Computed values

We ran r²SCAN on Ti7TaC8 (Fm-3m) and found that its states at Fermi level with spin-orbit coupling is 0.17 per eV per atom and its cohesive energy with spin-orbit coupling is 7.29 eV/atom.

We ran r²SCAN on the (110) surface of MgGa2O4 (P4122) (ending in half a plane of Ga over MgGaO4) and found that its surface energy is 1.4 J/m2.

When an Y3Se4(001) slab (C2/m) (Se-terminated, with Y beneath) is calculated with r²SCAN+rVV10, the outer atoms move out from slab middle (Se) is -0.03 Å.

When a F-for-O substitution paired with a Sr-for-Zr substitution (F_O–Sr_Zr) in monoclinic zirconia (P21/c) is calculated with HSE (remark: the host may rearrange around F_O–Sr_Zr(+2); the host may rearrange around F_O–Sr_Zr(+1)), the transition level above valence band (+2/+1) is 0.44 eV and the transition level below conduction band (+2/+1) is 4.76 eV.